Calculated properties

compound, symmetry, case, method, remark, result
BiSiSe₃, "R-3, #148", "Se-site I (I_Se), in the growth regime where the defect forms most readily", r2SCAN+rVV10 with HSE06 band edges, further charges may be stable, defect formation energy at mid-gap 1.15 eV
SrMgZnF6, P-31c, Er on Sr's site, r2SCAN with HSE06 band edges, -, emission FWHM at 300 K for hole capture in charge state 0 0.95 eV
Y12Ni6Pb, Im-3, "(110) surface, ending in Pb over YNi and, on the other side, ending in YNi over 2 Y", r2SCAN, -, averaged surface energy E_surf 1.15 J/m2; isotropic part of the mean tensile surface stress 0.5 N/m
HgCdSe2, Pmn21, "neutral Cd vacancy, Cd-rich", r2SCAN+rVV10, -, formation energy E_f 3.01 eV